{"compound": "cubic trinickel aluminide (Ni3Al)", "space_group": "Pm-3m", "system": "C trapped at a vacancy of Ni, C coordinated by 5 Ni", "method": "r2SCAN", "remark": "run without spin, though r2SCAN would give the crystal moments", "closest C-Ni contact [Å]": 1.82, "distance from C to the nearest ideal Ni lattice site (vacant) [Å]": 1.67}